Calculated properties

- amorphous InGaZnO₄, Zn atom (bonded to 4 O; 3.52 Å from the defect) at an O vacancy (charge +2; the missing O was bonded to 2 In and 2 Zn; nearest metals Zn at 2.2 Å, In at 2.4 Å, In at 2.4 Å, Ga at 3.0 Å and Zn at 3.5 Å): HSE06 on r²SCAN geometries (remark: such values missed their lab check; a learned potential made the glass; includes a lasting rearrangement of the glass) quadrupole coupling C_Q of ⁶⁷Zn 15.1 MHz
- gallium zinc oxide (amorphous, 1 Ga per 5 Zn), Zn atom (with a share of the trapped electrons; neighbours O at 1.88, 1.99 and 2.09 Å; nearest metal Zn at 2.49 Å; 1.83 Å from the defect) at an O vacancy (charge 0; the missing O was bonded to 1 Ga and 3 Zn; nearest metals Zn at 1.3 Å, Zn at 1.6 Å, Zn at 1.8 Å, Ga at 2.3 Å and Zn at 3.3 Å): LAK on r²SCAN geometries (remark: such values missed their lab check; a learned potential made the glass) quadrupole coupling C_Q of ⁶⁷Zn -14.6 MHz, field-gradient asymmetry η 0.53